Formula, System, Theory, Remark, Result
amorphous oxide of Ga and Zn in the atomic ratio 1:5, "O atom (bonded to 1 Ga and 3 Zn at 1.87 to 2.15 Å), undefected host, quenched structure no. 5", r2SCAN with semicore states, such values missed their lab check; a learned potential made the glass, ¹⁷O quadrupolar coupling constant C_Q 3.03 MHz
"hydroxylated tetragonal SrTiO3(001) (SrO termination, reconstructed) with Sr-Sr bridging OH and lattice OH, after replacing 3.3 OH per nm² with Br", 1.21 nm² supercell, HSE06//r2SCAN+rVV10, -, "valence band edge of the top half of the slab, referenced to the vacuum level -8.28 eV; vacuum-referenced CBM projected on the upper half of the slab -4.78 eV"